CO(ads) on (Al,Co)-terminated CoAl(110) with O preadsorbed at 11.0 nm⁻², 0.91 nm² cell by rev-vdW-DF2 (remark: the surface itself rearranges; the layer rearranges into a higher form than its reference, and a lower one may exist) -> net charge of the adsorbed species by Bader analysis -0.33 e, adsorbate-induced work function change -0.33 eV, top harmonic vibrational frequency of the adsorbed species 1958 cm-1
Ru(C6H6)(tmm) adsorbed on Ru(0001) precovered with 3.1 tmm per nm², 1.59 nm² cell, tmm: trimethylenemethane by rev-vdW-DF2 -> net charge of the adsorbed species by Bader analysis 0.00 e, adsorbate-induced work function change -0.22 eV, top harmonic vibrational frequency of the adsorbed species 3118 cm-1
O3 adsorbed on bare Au(111), coverage 0.86 per nm², intact by r²SCAN+rVV10 (remark: the real surface's reconstruction is left out) -> net charge of the adsorbed species by Bader partitioning -0.74 e, work function shift upon adsorption 0.35 eV
SiH<sub>3</sub>SiH<sub>2</sub>SiH<sub>2</sub> on δ-Ni<sub>2</sub>Si(100) in the b < a < c setting, Ni-terminated, precovered with Cl (5.7 nm⁻²), 1.05 nm² cell by rev-vdW-DF2 (remark: an adsorbate has partly split) -> net charge of the adsorbed species by Bader analysis 0.51 e, adsorbate-induced work function change -0.45 eV, top harmonic vibrational frequency of the adsorbed species 2187 cm-1